Calculated properties

r²SCAN gives SrZn₂As₂ (P3̄m1) a formation energy of -0.81 eV/atom.
r²SCAN+rVV10 gives PmSe (Fm3̄m) a density of 7.25 g/cm³, an energy above competing phases of -78 meV/atom and a states at Fermi level of 0.48 per eV per atom.
r²SCAN, with independent particles predicts that YCu₆O₈I (Fm3̄m) (gap: HSE06, wavelength: 193, period: 100, width: 30, height: 100) has a film's refractive index n at 193 nm of 2.23 and a film's extinction coefficient k at 193 nm of 1.15.
r²SCAN+rVV10 predicts that 1T-LiTiSe₂ has a bulk modulus of 56 GPa.
r²SCAN+rVV10 gives Ti8O13 (R-3) a volume of 11.4 Å³/atom.
the Boltzmann equation for a metal (on r²SCAN's electron-phonon coupling, with PBEsol's spin-orbit correction) predicts that HfSiAs (P4/nmm) has a mean free path of electrons at 300 K in r2SCAN, with any correction for spin-orbit coupling of 8.9 nm, a phonon-limited resistivity at 300 K in r2SCAN, with any correction for spin-orbit coupling of 19.41 μΩ cm, a resistivity at 300 K of a square wire 8 nm wide in r2SCAN, with any correction for spin-orbit coupling of 30.5 μΩ cm, a Drude lifetime of the electrons at 300 K in r2SCAN, with any correction for spin-orbit coupling of 9.8 fs, a ratio of the highest to the lowest resistivity by direction of 4.92 and a phonon-limited resistivity at 300 K along the best direction of 14.26 μΩ cm.
r²SCAN predicts that Sr₅Rh₆O₁₈ (Im3̄) has a theoretical band gap of 0.00 eV.
r²SCAN+U gives Rb₂CoCl₅ (P4/mmm) a largest atomic moment of 2.12 μB, a magnetisation of 0.00 T and a lead of parallel spins over the best other order of -54 meV per magnetic atom.
r²SCAN gives the (121) face of MgCd₄S₅ (I4̄) (remark: may be polar) a surface energy of 0.70 J/m2.
B3LYP, of the electrons alone, at long wavelengths gives MgBeGe2As4 (I-4) a birefringence of 0.085 and a refractive index of 3.268.
Meep, on PBEsol gives La7Ni3 (P63mc) (gap: HSE06, wavelength: 365, period: 100, width: 30, height: 150) a wire-grid extinction ratio at 365 nm of 27.4 dB and a wire-grid transmittance at 365 nm of 69 %.
Boltzmann equation in r²SCAN predicts that CuAu-ordered GaAlAs₂ (P4̄m2) (temperature: 300) has a mean lattice thermal conductivity in r2SCAN at 300 K of 43.05 W/(m K), a lattice thermal conductivity in its worst direction at 300 K by the Boltzmann equation in r2SCAN of 38.75 W/(m K), a ratio of the best direction's lattice thermal conductivity to the worst's at 300 K by the Boltzmann equation in r2SCAN of 1.17, a mean width of the phonons, as a share of their frequency, at 300 K by the Boltzmann equation in r2SCAN of 0.33 % and a share of the lattice thermal conductivity that is tunnelling between modes at 300 K by the Boltzmann equation in r2SCAN of 0.07 %. Experiment gives Al0.5Ga0.5As (alloy, F-43m) a thermal conductivity of 11 W/(m K) (alloy).
r²SCAN gives Fe3Co4Si (I4/mmm) a shear modulus of 122 GPa and a Young's modulus of 306 GPa.
r²SCAN gives the (010) surface of Co2Si3 (Pcca) (no spin) a surface energy of 1.45 J/m2.
perturbation theory (r²SCAN) predicts that Zn₄TeSe₃ (R3m) has an electronic permittivity, as AMSET was given it of 6.8.
r²SCAN+D4 predicts that GeAs₂ (Pbam) has a magnetic moment of 0.00 μB/atom.